Simulation summary

Q: What does PBEsol ΔSCF on r²SCAN+rVV10 geometries give for an F atom (bonded to W, and to Ir of the surface; one of 2 alike) of intact adsorbed WF6 on Ir(111) slab with a p(2×2) array of O adatoms in threefold fcc positions (¼ monolayer) (coverage 0.98 per nm²) (remark: not checked against measurements; partly dissociated, with a bond stretched by over 18%; a bond of the surface opens)?
A: The core-level F 1s binding-energy shift (relative to F bonded to W in gaseous WF6, after adding the adsorbate-free surface's work function) is -4.36 eV.